First-principles data

crystal	symmetry	system	functional	remark	vacuum work function [eV]
(001)-oriented V₂Ni₁₃ surface	P1̄	12.3 Å thin film	HSE06	-	4.35
(100)-oriented SrAg₂Al₂ surface	I4/mmm	4.3 Å thin film	SCAN+rVV10	-	3.41
W₂ReS₄Se₂	Cm	freestanding sheet, N = 2 layers	LDA	doubtful	4.30
Sc3NiAu2	P-3m1	(10-10) surface, 8.0 Å film	HSE06	-	3.42
(100)-oriented Rh₈Pd surface	I4/mmm	8.0 Å thin film	rVV10	-	4.77
BaPt₄Si₄	-	(100)-cut slab, thickness: approx. 13 Å, indexing: ordered cell, substitution: Ir for outermost Pt	mBEEF	doubtful	4.25
Ti₂VSe₆	C2/m	freestanding sheet, N = 2 layers	r2SCAN+D3(BJ)	-	5.77
(010)-oriented MgTi₅N₆ surface	C2/m	8.9 Å thin film	PBEsol	-	3.43
(100)-oriented La₂AlSi surface	P2₁/m	17.5 Å thin film	HSE06	-	3.55
(001)-oriented ZrBi surface	P2₁3	11.5 Å thin film	r2SCAN	-	3.98
(100)-oriented Ca₂Ag surface	I4/mmm	9.2 Å thin film	HISS	-	3.11
Ca₂YGa₆	-	(101̄0)-cut slab, ~13 Å thick ({11-20} of the parent hexagonal lattice)	LDA	-	4.25
V4C3	R-3m	(11-20) surface, 7.2 Å film	LDA	-	4.23
Tm	-	(001) film, about 8 Å thick	r2SCAN	doubtful: the cell isn't fully relaxed	2.63
PdSnSe3	P21/m	sheet, 2 layers	r2SCAN+D3(BJ)-ATM	-	5.24
CaMgSb2	Pmmn	(100) surface, 6.5 Å film	HISS	-	4.43